Calculated properties

HSE06 ΔSCF on r²SCAN+rVV10 geometries predicts that a surface Hf atom (bonded to 7 O, and to Br of the adsorbate; 2.2 Å below the adsorbate-free surface's top heavy atom; one of 2 alike) beside intact adsorbed SiBr4 on monoclinic HfO2(-111) hydroxylated to 2.3 bridged and 2.3 terminal OH groups/nm² (surface coverage 0.76 nm⁻²) (remark: its lab check passed, but had no case like this; partly dissociated, with a bond stretched by over 18%; at best metastable, as a reacted form is lower; less sure for a transition metal in a compound) has a core-level Hf 4f7/2 binding-energy shift (relative to the substrate's own line) of 0.16 eV.